Calculated properties

LAK on r2SCAN geometries predicts that an O atom (bonded to 1 In, 1 Ga and 1 Zn; 3.41 Å from the defect) at an O vacancy holding one H (charge -1; as H on metal; the missing O was bonded to 2 In and 1 Ga; nearest metals Ga at 1.6 Å, In at 2.3 Å, Ga at 3.3 Å, In at 3.6 Å and In at 3.7 Å) in amorphous InGaZnO4 of low density (4.75 g/cm³) (remark: such values missed their lab check; a learned potential made the glass; metals trap two of the electrons, and in HSE06 such forms are almost never as stable as charge +1) has a ¹⁷O C_Q of 4.43 MHz.
r2SCAN+rVV10 predicts that the reaction SiMe3(NMe2) → SiMe3* + NMe2* (opening one of the surface's Si-O bonds; SiMe3(NMe2) = (dimethylamino)trimethylsilane) on dehydrated a-SiO$_2$ (1.4 free OH nm⁻², strained and exposed Si) (lateral cell area: 1.45 nm²) (remark: one patch of a glass that a learned potential made; the slab has a lower form) has an interatomic distance across the newly formed Si–O bond in the relaxed product of 1.65 angstrom and an interatomic distance across the newly formed N–Si bond in the relaxed product of 1.69 angstrom.